Computed values

[r2SCAN] beryllia (P42/mnm), -1.2% (001) biaxial strain: calculated E_g^dir = 8.246 eV [experimental value: unstrained BeO (wurtzite, P63mc): band gap 10.5 eV (approximate value)]
[evGW@r2SCAN] CsKRb2Mg4P4 (I4mm), +2% (100) biaxial strain: calculated E_g^dir = 2.739 eV
[vdW-DF3-opt2] Ca3SeC3 (P-6m2): calculated E_g^dir = 1.925 eV
[r2SCAN+rVV10] RbNaLiP (R3m): calculated E_g^dir = 0.326 eV